Computed values

Calculations on trimethylgallium adsorbed on a full inhibitor layer of (dimethylamino)trimethylsilane (bound by SiMe3(NMe2) + H* → SiC3H9* + C2H7N; 2.7 per nm²), less one molecule per cell, on amorphous Al₂O₃ surface with an OH density of 7.2 nm⁻² (slab cell with a surface area of 1.11 nm²) with r²SCAN+rVV10 (remark: one patch of a glass that a learned potential made; the slab has a lower form) yield a nearest-neighbour distance from the molecule's Ga to surface O of 2.07 angstrom, a vertical position of the precursor's Ga atom relative to the topmost non-hydrogen atom of the unperturbed layer, positive above of -1.5 angstrom and a net charge of the adsorbed molecule by Bader charge analysis of -0.05 e.